Computed values

Task: estimate the Meep, on r²SCAN result for V$_{6}$O$_{13}$ (C2/m).
Answer: wire grid polarizer contrast ratio at 365 nm 9.7 dB and transmission of the wire grid at 365 nm 80 %

Q: What does Meep, on r²SCAN+rVV10 give for AgNbS$_{2}$ (P6$_{3}$/mmc)?
A: The wire grid polarizer contrast ratio at 365 nm is 26.1 dB and the transmission of the wire grid at 365 nm is 67 %.

Q: What does Meep, on r²SCAN give for Pr5As4S (I4/m)?
A: The wire grid polarizer contrast ratio at 365 nm is 22.3 dB and the transmission of the wire grid at 365 nm is 68 %.

Q: What does Meep, on r²SCAN give for La$_{2}$Zn$_{5}$Pb (Cmcm)?
A: The wire grid polarizer contrast ratio at 365 nm is 27.2 dB and the transmission of the wire grid at 365 nm is 67 %.